When intermetallic Pt₃Sn₂ (Pnma) is calculated with DFT-PBEsol, the lowest zone-center optical phonon frequency (negative if imaginary) is -31.62 1/cm.
We ran r²SCAN+SOC on a neutral native cesium interstitial in Cs₂SiH₆ (P-3m1) (54-site supercell, all Δμ = 0 relative to the elemental phases) (remark: doubtful: it includes the strain energy of another functional's geometry) and found that its formation energy E_f is 4.21 eV.
We ran WC on a (100) slab of rhodium arsenide (RhAs) (Pnma) (d_slab = 8.4 Å) and found that its density of states N(E) averaged over approximately EF ± 0.2 eV is 0.672 states/eV per atom.
When magnesium yttrium rhodium phosphide (MgY₂Rh₄P₃) (C222) is calculated with DFT-HSE06, the density of states N(E) averaged over approximately EF ± 0.4 eV is 0.292 states/eV per atom.
We ran DFT-PBEsol on a (110) slab of strontium tin oxide (Sr₂Sn₃O₈) (C2/m) (d_slab = 11.1 Å) and found that its surface energy γ is 1.00 J/m².
We ran DFT-PBEsol on a neutral platinum-on-zirconium antisite in intermetallic ZrPt₆Al (P4/mmm) (periodic cell with 32 atoms) and found that its density of states N(E) averaged over approximately EF ± 0.4 eV is 0.673 states/eV per atom.
We ran DFT-PBEsol on a (001) slab of intermetallic Eu₅Pd₂ (C2/c) (d_slab = 11.4 Å) and found that its density of states N(E) averaged over approximately EF ± 0.2 eV is 1.992 states/eV per atom, its spin polarisation near the Fermi level is 71.31 % and its largest single-site spin moment (m_max) is 6.940 μB.
When Fr₄K₂I₃Cl₃ (P-3m1) is calculated with DFT-PBEsol, the arithmetic mean of the Voigt and Reuss shear moduli is 5.48 GPa, the Hill Young's modulus EH is 14.33 GPa, the elastic constant C11 is 18.10 GPa, the elastic constant C12 is 7.69 GPa, the elastic constant C13 is 10.64 GPa and the elastic constant C33 is 18.07 GPa.
We ran DFT-r2SCAN on molybdenum substituting for antimony in Sc₂SbSe (Pnma) (1 out of 8) and found that its substitution energy E_sub is 4.73 eV.
We ran DFT-r2SCAN on cobalt substituting for tantalum in rhombohedral double perovskite Ba₂BiTaO₆ (1 out of 4) and found that its net spin magnetic moment per cell is 2 μB and its largest single-site spin moment (m_max) is 2.354 μB.
We ran HSE06+D3 on an ultrathin sheet of In₂Ga₆Se₇S (Cm) (2 monolayers) (remark: doubtful) and found that its E_vac − E_VBM is 6.06 eV.
We ran MGGAC on a neutral hydrogen interstitial in niobium palladium germanide (NbPdGe) (P-62m) (periodic cell with 27 atoms) and found that its density of states N(E) averaged over approximately EF ± 0.4 eV is 0.634 states/eV per atom.